[HSE06 ΔSCF on r²SCAN+rVV10 geometries] α-Al2O3 (0001) (hydroxylated, bridging OH: 15.3 nm⁻²), Co atom (in a molecule with no bond to the surface; bonded to 5 C and Co; one of 2 alike) of intact adsorbed dicobalt hexacarbonyl tert-butylacetylene, adsorbate coverage of 0.73 per nm² (remark: not checked against measurements; less sure for a transition metal in a compound): core-level Co 2p3/2 binding-energy shift (relative to Co bonded to 5 C and Co in gaseous CCTBA) = -0.89 eV
[rev-vdW-DF2] OH-terminated amorphous SiO2 (4.1 OH nm⁻²), band of the Si-O stretch of O bonded to C and Si (mixed with the C-C stretch of CH3 bonded to C; one mode per cell) at the reacting site after the step O-H* + SiMe3(OEt) → O-SiMe2(OEt)* + CH4, computational cell 1.5 nm² in area (remark: not checked against measurements; one small patch, and a learned potential made the glass; the product may have lower forms): IR intensity per cell from the dynamic dipole normal to the surface = 2.9 km/mol
[r²SCAN+rVV10] fluorinated anatase TiO2(101), with 10.3 F per nm², reaction Ti* + 4 F* + 3 H2(g) → Ti vacancy + TiH3F(g) + 3 HF(g) at a top Ti atom (originally bonded to 4 O and 2 F), 1.16 nm² cell (remark: this method missed its lab check on which materials etch): energy of the overall reaction per atom removed = 10.37 eV
[r2SCAN] amorphous Ga-Zn oxide (Ga:Zn = 1:5), Zn atom (bonded to 4 O; 2.63 Å from the defect) at interstitial H (charge -1; as a hydroxyl; nearest metals Zn at 2.5 Å, Zn at 2.5 Å, Zn at 2.6 Å, Zn at 2.6 Å and Zn at 2.9 Å) (remark: not checked against measurements; a learned potential made the glass; it may ionize in a larger cell; metals trap two of the electrons, and in HSE06 such forms are almost never as stable as charge +1; includes a lasting rearrangement of the glass; without the cell's charged background, about 0.2 eV higher per unit of positive charge; with the core hole its sign may differ): initial-state Zn 1s core-level binding energy shift relative to the Zn average in the defect-free film = 0.38 eV, initial-state Zn 1s core-level binding energy shift relative to the same atom in the defect-free structure = 0.06 eV
[HSE06] HfO2 [Pca21], Y on Hf's site next to Y on Hf's site, in its lowest form at each charge (remark: the pair may not be bound; not checked against measurements): shift of the defect formation energy on -1.5% hydrostatic volume change, q = -2, Fermi level pinned at the valence band maximum = 320 meV, shift of the defect formation energy on +1.5% hydrostatic volume change, q = -2, Fermi level pinned at the valence band maximum = -301 meV, formation energy at -2% (001) biaxial strain relative to the unstrained crystal, charge state -2, Fermi level at the valence band maximum = 510 meV, formation energy at +2% (001) biaxial strain relative to the unstrained crystal, charge state -2, Fermi level at the valence band maximum = -490 meV, ΔE_f (q = -2, E_F = E_VBM) at -1% strain under uniaxial stress along [100] = 35 meV, ΔE_f (q = -2, E_F = E_VBM) at +1% strain under uniaxial stress along [100] = -30 meV
[r²SCAN on r²SCAN+rVV10 geometries] bare hexagonal La2O3(0001), C atom (in C5H7O2; bonded to 3 H and C; one of 2 alike) of reacted acetylacetone (enol) (split into C5H7O2 (on La) and H (on O)), coverage 0.83 per nm² (remark: other products may be lower; a little less sure, as it converged slowly): Q_Bader of C (final state, incl. core-hole charge) = -1.11 e, change in adsorbate Bader electron population from the ground state to the core-hole state (overestimates electron transfer) = 0.13
[PBEsol] interstitial F at the coincidence interface of C54 TiSi2(001) with Si-terminated 3C-SiC(111), interfacial area of 0.59 nm² per solute, 3:7 surface-cell matching, rotated 10.7°, strains of 1.6% and 1% applied to SiC, a the shortest and c the longest lattice axis (remark: the same calculation in r2SCAN missed its lab check; an idealized interface, with no sites tried inside the SiC; may depend strongly on the coverage): change in Griffith work of interfacial separation per solute atom (Rice-Wang, negative if embrittling), solute on the TiSi2 fracture surface = -3.17 eV
[PBEsol + Landauer transport] Mn at the Σ9 (114)[1-10] symmetric tilt grain boundary in fcc Rh, substituting for Rh, 3.26 solute atoms per nm² (remark: the same calculation in r2SCAN missed its lab check on pure metals' clean boundaries; what a magnetic solute adds depends strongly on the functional; may not be converged): excess specific resistance relative to the clean boundary = 0.138 fΩ m², resistance-area product = 0.557 fΩ m², electron reflection coefficient R (mean) = 56.7 %, specific Landauer conductance (per unit area) = 1.019 ×10¹⁵ S/m²
[r²SCAN with a full core hole] amorphous In-Ga oxide (In:Ga = 1:2), O atom (neighbours Ga at 1.94 Å (which has 5 O), Ga at 2.03 Å (6 O), In at 2.16 Å (5 O), In at 2.36 Å (6 O)), defect-free, quenched sample 7, 1 eV broadening, energy scale calibrated to ZnO's measured peak (remark: not checked against measurements; a learned potential made the glass): O K-edge absorption cross section at the 1st of 3 peaks = 1.11 Mb, cross section at the 2nd of 3 maxima in the O K-edge NEXAFS = 0.74 Mb, σ_abs at the 3rd of 3 O K-edge peaks = 0.30 Mb
[DLPNO-CCSD(T)/CBS//B3LYP-D4 plus ωB97M-V/SMD solvation] the aqueous reaction CH3COOH + Si(OH)2(CH3)(OSiH3) → Si(OH)2(CH3)(OC(O)(CH3)) + SiH3(OH), undissociated molecules at 1 mol/L in pure water, no explicit solvent (remark: checked against only a few measurements): free-energy change ΔG from reactants to products at 25 °C = 24.4 kJ mol⁻¹
[RPBE ΔSCF on r²SCAN+rVV10 geometries] Ir(111) surface with a 1/4 ML (2×2) oxygen overlayer in fcc hollow sites, surface Ir atom (bonded to 9 Ir, and to Cl of the adsorbate; 1.2 Å below the adsorbate-free surface's top heavy atom) beside intact adsorbed GeCl4, adsorbate coverage of 0.98 per nm² (remark: its lab check passed, but had no case like this; at best metastable, as a reacted form is lower): Ir 4f7/2 core-level binding energy (CLBE, Fermi-level reference, aligned to one measured peak) = 60.48 eV, Ir 4f7/2 binding energy shift relative to the substrate peak = -0.33 eV
[LAK on r²SCAN geometries] a-InGaZnO (In:Ga:Zn = 5:1:6), Zn atom (bonded to 4 O; 2.70 Å from the defect) at interstitial H (charge -1; as a hydroxyl; nearest metals Zn at 2.2 Å, Zn at 2.4 Å, In at 2.5 Å, Zn at 2.7 Å and In at 2.7 Å) (remark: such values missed their lab check; a learned potential made the glass; it may ionize in a larger cell; metals trap two of the electrons, and in HSE06 such forms are almost never as stable as charge +1): C_Q (e²qQ/h) of ⁶⁷Zn = 36.7 MHz
[r2SCAN] amorphous In-Ga-Zn oxide (In:Ga:Zn = 1:1:2), O atom (bonded to 1 In, 1 Ga and 1 Zn; 3.65 Å from the defect) at an O vacancy (charge +2; the missing O was bonded to 1 Ga and 3 Zn; nearest metals Zn at 2.1 Å, Zn at 2.3 Å, Ga at 2.9 Å, Zn at 2.9 Å and Zn at 3.4 Å) (remark: not checked against measurements; a learned potential made the glass; without the cell's charged background, about 0.2 eV higher per unit of positive charge; with the core hole its sign may differ): initial-state O 1s core-level binding energy shift relative to the O average in the defect-free film = -0.42 eV, initial-state O 1s core-level binding energy shift relative to the same atom in the defect-free structure = 0.09 eV
[r2SCAN] molybdenum [Im-3m], freestanding 1.18-nm-thick (111)-oriented thin film, 13 atomic layers thick, top surface covered by an ordered nitrogen overlayer at 5.8 atoms nm⁻² (remark: this method missed its lab check on elements' work functions): electron work function W, mean of the top and bottom sides = 3.98 eV
[rev-vdW-DF2//r²SCAN+rVV10] Si(111), with one OH on each top Si atom, etch step (*Si)3Si(OH) + HCl(g) → (*Si)3SiCl + H2O(g) (HCl replacing OH), 1.15 nm² cell (remark: r2SCAN+rVV10 missed its lab check on barriers; a higher saddle may lie on the way; the saddle covers only a later part of the step): E_act (adsorbed reactants → TS) = 0.54 eV
[rev-vdW-DF2] HCl* on CoSi2(111) (Si-terminated) with 10.8 H per nm² pre-adsorbed, slab area 1.12 × 10⁻¹⁴ cm² per cell: net Bader charge of the adsorbate = -0.04 e, ΔWF on adsorption = 0.25 eV, highest adsorbate normal-mode frequency (harmonic approximation) = 2533 cm^-1